Calculations on La2YScO6 (space group Pm) with PBE yield an Y–neighbour distance averaged over the 7 closest atoms of 2.516 Å and a Sc–neighbour distance averaged over the 7 closest atoms of 2.441 Å.